Simulation summary

r2SCAN+rVV10 run on trigonal NiAu₂Sb₆ (P-31m) finished: unscreened Drude plasma energy = 4.80 eV, smallest eigenvalue of the unscreened plasma frequency tensor = 4.63 eV, lowest plasmon frequency = 15.79 eV, −ε′/ε″ (633 nm) = 0.60, solar absorptivity of the opaque material = 28 %, visible light transmission (VLT) through a 10 nm film = 17 %